{"formula": "SrO (strontia)", "sg": "P63/mmc", "xc": "r2SCAN shifted to the HSE06 gap", "direct optical absorption onset E_onset at 1 μm⁻¹ [eV]": 4.20, "calculated onset–gap separation (E_onset − E_gap) [eV]": 0.20, "direct optical absorption onset E_onset at 10 μm⁻¹ [eV]": 5.30, "direct absorption coefficient at 589 nm [per μm]": 0.00, "photovoltaic efficiency limit of a 0.5 μm film from direct optical transitions [%]": 0.0}
{"formula": "La2PdPt", "sg": "P21/m", "xc": "r²SCAN", "electronic DOS at the Fermi energy [per eV per atom]": 0.72}
{"formula": "TlTm(SO4)2", "sg": "C2/m", "xc": "r²SCAN", "S 3p electron count per atom (filled states)": 1.2, "barycentre of the filled part of the S 3p band referenced to the valence band edge E_v [eV]": -5.99, "O 2p electron count per atom (filled states)": 4.9, "barycentre of the filled part of the O 2p band referenced to the valence band edge E_v [eV]": -2.65}
{"formula": "La5Cu3", "sg": "P4/mmm", "xc": "r²SCAN", "atomic volume [Å^3/atom]": 27.8}
{"formula": "NaSn3SbTe5", "sg": "R3m", "xc": "r2SCAN+rVV10", "N(E_F) including spin-orbit coupling [per eV per atom]": 0.008}
{"formula": "Cu3O2(BO3)", "sg": "P21/c", "xc": "r²SCAN", "spacing between the uppermost valence band and the next one of like spin [eV]": 0.01}
{"formula": "Sc4Ru2CuAl", "sg": "R-3m", "xc": "r²SCAN", "Sc 3d partial density of states at the Fermi level per eV per Sc atom": 0.50, "Ru 4d partial density of states at the Fermi level per eV per Ru atom": 0.30, "Cu 3d partial density of states at the Fermi level per eV per Cu atom": 0.19, "Al 3p partial density of states at the Fermi level per eV per Al atom": 0.54}
{"formula": "TlSb(AsO4)2", "sg": "P-3", "xc": "r2SCAN + SOC", "VB spin splitting [meV]": 0.00, "linear spin-splitting coefficient for holes [eV Å]": 0.00, "CB spin splitting [meV]": 0.00, "conduction-band spin-splitting coefficient α [eV Å]": 0.00}
{"formula": "Sr2Au3GaGe4", "sg": "P-4m2", "xc": "r²SCAN", "abs. cross section per particle volume (small sphere in water, 400–700 nm) [μm²/μm³]": 18, "abs. cross section per particle volume (small sphere in water, 700–1350 nm) [μm²/μm³]": 6.7}
{"formula": "Sc3IrO", "sg": "Pm-3m", "xc": "r²SCAN", "electronic DOS at the Fermi energy [per eV per atom]": 1.01}
{"formula": "Sr3Sn2VO9", "sg": "C2/m", "xc": "r2SCAN+U", "mean local plus induced spin moment per V atom [Bohr magnetons]": 1}
{"formula": "RhP2 (rhodium diphosphide)", "sg": "Pnnm", "xc": "r²SCAN", "L*": 71, "a* (CIELAB colour)": -1, "CIELAB yellow-blue coordinate b*": 0.00, "CIELAB chroma C*": 1}
{"formula": "PuBr2", "sg": "P-3m1", "xc": "r2SCAN+rVV10", "wavelength of the reflectance dip [nm]": 420, "reflectivity at the dip [%]": 9}
{"formula": "NaLiSc2F8", "sg": "Cmmm", "xc": "r²SCAN", "EFG tensor eigenvalue V_zz for Na [×10²¹ V/m²]": -0.84, "sodium electric field gradient (EFG) asymmetry parameter": 0.26, "Na NQCC (absolute value) [MHz]": 2.11, "highest pure quadrupole resonance frequency of sodium [MHz]": 1.06, "EFG tensor eigenvalue V_zz for Li [×10²¹ V/m²]": 0.102, "lithium electric field gradient (EFG) asymmetry parameter": 0.03}
{"formula": "C18H14CuN8O8S2", "sg": "P-1", "xc": "r2SCAN+rVV10", "absolute difference between majority- and minority-spin VBM energies [eV]": 0.00, "width of the fully spin-polarized energy window above the CBM [eV]": 0.27}
{"formula": "Ca2NiMnO6", "sg": "P312", "xc": "r2SCAN+U", "valence band effective density of states N_v at 300 K [cm^-3]": 1.3e+20, "spacing between the uppermost valence band and the next one of like spin [eV]": 0.42, "absolute VBM↑–VBM↓ separation [eV]": 0.12}
{"formula": "Ba2Pt6ZnGe", "sg": "C2/m", "xc": "r²SCAN", "mean interband ε″ (800–2500 nm)": 25}
{"formula": "C6H6S6", "sg": "P21/c", "xc": "r2SCAN+rVV10", "pressure coefficient of the band gap dE_g/dP [meV/GPa]": -80.0, "calculated derivative of the band gap with respect to ln V [eV]": 1.12, "calculated volume deformation potential of the minimum direct band gap [eV]": 1.12, "bulk modulus B [GPa]": 14.0}
{"formula": "Sc2Mg2Ru", "sg": "I4/mmm", "xc": "r²SCAN", "ε_2 at 3 eV excluding the intraband (Drude) term": 13, "ε_2 at 5 eV excluding the intraband (Drude) term": 5.5}
{"formula": "Ca3RhC4", "sg": "C2/m", "xc": "r²SCAN", "stiffness coefficient c11 [GPa]": 225, "stiffness coefficient c12 [GPa]": 8.5, "stiffness coefficient c13 [GPa]": 46.4, "stiffness coefficient c22 [GPa]": 128, "stiffness coefficient c23 [GPa]": 47.6, "stiffness coefficient c33 [GPa]": 111}
{"formula": "Co2AuSn4", "sg": "R-3m", "xc": "r²SCAN", "electronic DOS at the Fermi energy [per eV per atom]": 0.47}
{"formula": "BaEuCu2Te2F2", "sg": "P4mm", "xc": "r²SCAN", "Cu 3d electron count per atom (filled states)": 9.8, "barycentre of the filled part of the Cu 3d band referenced to the valence band edge E_v [eV]": -3.13, "Te 5s electron count per atom (filled states)": 1.7, "barycentre of the filled part of the Te 5s band referenced to the valence band edge E_v [eV]": -12.43, "Te 5p electron count per atom (filled states)": 4.9, "barycentre of the filled part of the Te 5p band referenced to the valence band edge E_v [eV]": -4.00}
{"formula": "NaAg3O2", "sg": "Ibam", "xc": "r²SCAN", "Ag 4d electron count per atom (filled states)": 9.7, "barycentre of the filled part of the Ag 4d band referenced to the valence band edge E_v [eV]": -3.53, "O 2p electron count per atom (filled states)": 5.1, "barycentre of the filled part of the O 2p band referenced to the valence band edge E_v [eV]": -3.39}
{"formula": "LaZn2Ge2", "sg": "I4/mmm", "xc": "r²SCAN", "La 5d partial density of states at the Fermi level per eV per La atom": 0.67, "La 4f partial density of states at the Fermi level per eV per La atom": 0.14, "Zn 3d partial density of states at the Fermi level per eV per Zn atom": 0.015, "Ge 4s partial density of states at the Fermi level per eV per Ge atom": 0.056, "Ge 4p partial density of states at the Fermi level per eV per Ge atom": 0.35}
{"formula": "Ba3Au2Sn7", "sg": "Cmmm", "xc": "r²SCAN", "unscreened free-carrier plasma energy ħω_p [eV]": 3.35, "unscreened plasma energy (minimum over polarisation directions) [eV]": 2.09, "lowest volume plasmon energy E_p [eV]": 11.23, "plasmonic FOM (−Re ε/Im ε) at 633 nm": 0.37, "absorptance averaged over the solar spectrum in the opaque limit [%]": 37, "visible light transmittance of a 10 nm film [%]": 28}
{"formula": "C14H20CoN8O8", "sg": "P-1", "xc": "r2SCAN+rVV10", "EFG tensor eigenvalue V_zz for Co [×10²¹ V/m²]": 10.8, "cobalt electric field gradient (EFG) asymmetry parameter": 0.11, "Co NQCC (absolute value) [MHz]": 109, "highest pure quadrupole resonance frequency of cobalt [MHz]": 23.4}
{"formula": "BaYAgTe2S", "sg": "Cmcm", "xc": "r2SCAN+rVV10", "shear modulus [GPa]": 28.2, "elastic modulus [GPa]": 70.8, "Poisson's coefficient ν": 0.25, "density ρ [g cm⁻³]": 5.93, "bulk modulus B [GPa]": 47.4, "universal elastic anisotropy index": 0.13}
{"formula": "Cs3Sc3ZrTe8", "sg": "R-3m", "xc": "r2SCAN+rVV10", "shortest Sc–Te distance [angstrom]": 2.93, "shortest Zr–Te distance [angstrom]": 2.94, "shortest Cs–Te distance [angstrom]": 3.75}
{"formula": "EuAg2Zn3", "sg": "P6/mmm", "xc": "r²SCAN", "hyperbolic spectral bandwidth Δ(ħω) [eV]": 0.00, "mean interband ε″ (800–2500 nm)": 41}
{"formula": "BaSrMo2O6", "sg": "I4/mmm", "xc": "r2SCAN+U", "shortest Mo–O distance [angstrom]": 1.97, "shortest Ba–O distance [angstrom]": 2.84, "shortest Sr–O distance [angstrom]": 2.84}
{"formula": "Mg2CrB6", "sg": "Pbam", "xc": "r²SCAN", "Cr 3d partial density of states at the Fermi level per eV per Cr atom": 0.22, "B 2p partial density of states at the Fermi level per eV per B atom": 0.082}
{"formula": "Cs2Eu(CO3)2", "sg": "R-3m", "xc": "r²SCAN", "formation energy per atom [eV/atom]": -2.10}